HISS run on water molecule taken up intact or as two OH groups by an amorphous oxide of indium, gallium and zinc in the atomic ratio 2:1:3, at a site beside a void where it rests at charge 0 as two hydroxyls, with O bonded to Zn at 1.92 Å, Zn at 2.01 Å, In at 2.25 Å, and O bonded to Zn at 1.92 Å, Zn at 2.06 Å, Zn at 2.20 Å, Fermi level at the conduction band minimum, against water vapour (remark: a learned potential made the glass; not checked against measurements, and a related check on crystals missed; without dispersion; one site in one model) finished: formation energy (charge 0) = -0.84 eV
r²SCAN run on V_O with added F near the a-HfO2/a-InGaZn4O7 interface, distance from interface 1 into the amorphous InGaZn4O7: 2.7 Å (remark: one site in one model; includes a wider rearrangement of the stack; a lower structure may be missing; not checked against measurements) finished: binding energy (positive if bound) relative to a free F atom (Fermi level at the VBM of amorphous InGaZn4O7) = 3.26 eV, binding energy (positive if bound) relative to a free F atom (Fermi level at mid-gap of amorphous InGaZn4O7) = 3.92 eV, binding energy (positive if bound) relative to a free F atom (Fermi level at the CBM of amorphous InGaZn4O7) = 4.58 eV
r2SCAN+rVV10 run on initially bare Mo(110), after adsorbing 7.2 N per nm², 0.84 nm² cell (remark: from a provisional projection) finished: mean N-Mo ICOHP (added N bonded to 3 Mo) = -5.59 eV, mean N-Mo bond order ICOBI (added N bonded to 3 Mo) = 0.83
r²SCAN run on a-InGaZnO (In:Ga:Zn = 4:1:1), In atom (bonded to 6 O; 3.34 Å from the defect) at an O vacancy (charge +2; the missing O was bonded to 3 In and 1 Ga; nearest metals Ga at 1.6 Å, In at 2.1 Å, In at 2.5 Å, In at 2.8 Å and In at 3.3 Å) (remark: not checked against measurements; a learned potential made the glass; without the cell's charged background, about 0.2 eV higher per unit of positive charge; with the core hole its sign may differ) finished: initial-state In 1s binding-energy shift (relative to its element's mean in the defect-free film) = -0.03 eV, initial-state In 1s binding-energy shift (relative to the same atom without the defect) = -0.18 eV
r²SCAN run on B-doped zinc-blende Ga0.75Sc0.25N (8.33% of cations replaced), fully relaxed Ga32Sc12B4N48 supercell, one special quasi-random structure (remark: not checked against measurements) finished: lattice constant a = 4.540 Å
RPBE-D3//r2SCAN+rVV10 run on hexafluoroacetylacetone (enol) adsorbed on bare bixbyite Y2O3(111), molecular adsorption, coverage 0.52 nm⁻² (remark: not checked against measurements; at best metastable, as a reacted form is lower in r2SCAN+rVV10) finished: adsorption energy (negative if bound) = -2.18 eV
r2SCAN+SOC + Boltzmann transport with a constant mean free path run on orthorhombic Pd4SrB (Pnma), r2SCAN-relaxed structure, b < a < c (remark: the same calculation in r2SCAN missed its lab check; the mean Hall coefficient's sign depends on the scattering that is assumed; so anisotropic that a polycrystal's value can lie far from the mean) finished: ordinary weak-field Hall coefficient at 295 K (negative if electron-like) (field along a) = 8.96 ×10⁻¹⁰ m³/C, ordinary weak-field Hall coefficient at 295 K (negative if electron-like) (field along b) = -1.35 ×10⁻¹⁰ m³/C, ordinary weak-field Hall coefficient at 295 K (negative if electron-like) (field along c) = -7.39 ×10⁻¹⁰ m³/C, ordinary weak-field Hall coefficient at 295 K (negative if electron-like) (averaged over directions) = 0.071 ×10⁻¹⁰ m³/C
r2SCAN with semicore states run on melt-quenched amorphous InGaZnO4 (quench rate 270 K/ps), O atom (bonded to 2 In and 1 Ga at 1.84 to 2.16 Å), non-defective cell, melt-quench realization 7 (remark: such values missed their lab check; a learned potential made the glass) finished: quadrupole coupling C_Q of ¹⁷O = 5.58 MHz
ωB97M(2)//PBE0-D3(BJ) run on gas-phase reaction SiH2Cl2 → SiCl2 + H2 finished: reaction enthalpy at 298 K = 147.3 kJ/mol
rev-vdW-DF2 run on the reaction CCHC* → CHC* + C* on Ni(111) (remark: this method missed its lab check) finished: activation barrier from the adsorbed reactant = 1.26 eV
HSE run on quartz (SiO2) (P3221), substitutional fluorine impurity at the oxygen site complexed with a substitutional phosphorus impurity at the silicon site, charge +1, spin 1/2, about C1 symmetry, nucleus: O with 1 P at 1.53 Å and 1 Si at 1.68 Å, 1.53 Å from the atom with the most spin (remark: this charge is never the stable one) finished: isotropic ¹⁷O hyperfine coupling a = -61.9 MHz, axial ¹⁷O hyperfine coupling b (A∥ = a + 2b) = -19.0 MHz, quadrupole coupling eQVzz/h of ¹⁷O = -7.17 MHz, field-gradient asymmetry η = 0.17, net spin on the atom (in its Voronoi cell) = 0.103 electrons, net s spin on the atom (in its PAW sphere) = 0.007 electrons
HSE06 (relaxed in HSE06) + transition-state theory with r2SCAN prefactors run on an O vacancy holding one H in amorphous In-Ga-Zn oxide (In:Ga:Zn = 5:1:6), mean over sites (remark: a learned potential made the glass; not checked against measurements; in r2SCAN it would probably ionise first at some sites) finished: log10 of the lowest-barrier hop's rate per second (charge +1, H moves among the metals, at 100 °C) = -5.6, log10 of the lowest-barrier hop's rate per second (charge +1, H moves among the metals, at 250 °C) = -0.3, log10 of the lowest-barrier hop's rate per second (charge +1, H moves among the metals, at 400 °C) = 2.7
ωB97M-V//ωB97X-D3(BJ) run on gaseous ReO(OMe)⁺, quartet, cation of: methoxooxorhenium (remark: the doublet is spin-contaminated, so the true gap may differ much) finished: electronic energy of the doublet relative to the quartet = 0.46 eV
RPBE + Boltzmann transport run on CaAg2Ge2 (I4/mmm) (remark: the same calculation in r2SCAN missed its lab check) finished: electron mean free path at 295 K, as ρλ over the phonon-limited resistivity (along a) = 10.9 nm, electron mean free path at 295 K, as ρλ over the phonon-limited resistivity (along c) = 12.7 nm, current-weighted electron mean free path at 295 K (along a) = 11.7 nm, current-weighted electron mean free path at 295 K (along c) = 12.5 nm
LAK with a full core hole on r2SCAN geometries run on indium zinc oxide (amorphous, 1 In per 1 Zn), O atom (neighbours Zn at 2.04 Å (which has 5 O), In at 2.06 Å (5 O), In at 2.09 Å (5 O), Zn at 2.10 Å (5 O)), defect-free, melt-quenched sample 4, broadened by 1 eV, energy scale aligned to the experimental peak of ZnO (remark: not checked against measurements; a learned potential made the glass) finished: peak cross-section of the O K-edge absorption (1st of 3 peaks) = 1.07 Mb, peak cross-section of the O K-edge absorption (2nd of 3 peaks) = 0.44 Mb, peak cross-section of the O K-edge absorption (3rd of 3 peaks) = 0.62 Mb
PBEsol + Boltzmann transport with a constant mean free path run on hexagonal SnNiSc (P-62m), r²SCAN geometry (remark: the same calculation in r2SCAN missed its lab check; so anisotropic that a polycrystal's value can lie far from the mean) finished: apparent carrier density from the size of the mean Hall coefficient at 295 K = 0.397 ×10²² cm⁻³